crystal & space group & method & volume [A^3/atom] \\
\hline
SrTa2S4 & Imm2 & r2SCAN & 20.9 \\